formula  symmetry  case  method  remark  formation energy [eV]
trigonal SnGeTe₃  No. 162  neutral Sn-on-Ge antisite defect, relative to the pure elements, supercell of 30 atoms  LDA  -  0.1
monoclinic In₄Al₄As₃Sb₅  No. 8  neutral Al monovacancy (next to 2 As and 2 Sb), relative to the pure elements, supercell of 32 atoms  HSE06  doubtful: it includes the strain energy of another functional's geometry  3.6
hexagonal Ba₄SrGaAl₅  No. 187  neutral Ga monovacancy, relative to the pure elements, supercell of 44 atoms  SevenNet-0 (machine-learned potential)  -  0.4
monoclinic Ba₂InTe₄  No. 11  neutral In-on-Te antisite defect (site 2 of 3), relative to the pure elements, supercell of 28 atoms  BEEF-vdW  doubtful: it includes the strain energy of another functional's geometry  1.7
Cd2SnS2Se  P3m1  neutral Sn vacancy, 24-atom cell, from the pure elements  HSE06  doubtful: it includes the strain energy of another functional's geometry  1.3
Ca3Mg7Ag4  C2/m  neutral Ca vacancy (14-fold site), 42-atom cell, from the pure elements  r2SCAN+SOC  doubtful: it includes the strain energy of another functional's geometry  1.9
Pb3Cd3S5Se  P1  neutral Pb-on-S antisite (site 3 of 5), 24-atom cell, from the pure elements  rev-vdW-DF2  doubtful: it includes the strain energy of another functional's geometry  3.4
monoclinic ZrTiGe₂O₈  No. 8  neutral O monovacancy (site 2 of 8), relative to the pure elements, supercell of 36 atoms  r2SCAN  -  3.2
monoclinic HfZr₆N₇  No. 12  neutral Zr monovacancy (site 1 of 3), relative to the pure elements, supercell of 28 atoms  TM  doubtful: it includes the strain energy of another functional's geometry  3.4
TaAl7  Fm-3m  neutral Al vacancy (next to 12 Al), 64-atom cell, Al-rich  r2SCAN  doubtful  -0.2
monoclinic Mg₂Cd₃ZnTe₆  No. 8  neutral Mg monovacancy (site 2 of 2), relative to the pure elements, supercell of 36 atoms  PBEsol  -  3.5
Pd5Zn  P-62m  neutral Zn vacancy, 36-atom cell, Pd-rich  SevenNet-0 (machine-learned potential)  -  1.0